Formula  Space group  Method  Magnetization M [μ_B/atom]
AgGa<sub>4</sub>InSe<sub>8</sub>  P1  r2SCAN+rVV10  0.00
As<sub>11</sub>Bi<sub>5</sub>O<sub>23</sub>  P1  r2SCAN+rVV10  0.00
Hf7SnO16  P2  DFT (r2SCAN)  0.00
La3Si4  Immm  DFT (r2SCAN)  0.09
Ag<sub>2</sub>SiTe<sub>4</sub>Zn  I-42m  r2SCAN+rVV10  0.00
Tl2Mo3O12  R-3  r2SCAN+U  0.00
LiO<sub>13</sub>Ta<sub>5</sub>  Pc  DFT (r2SCAN)  0.00
Au<sub>2</sub>Ba<sub>23</sub>O<sub>36</sub>Pt<sub>11</sub>  Pm  DFT (r2SCAN)  0.00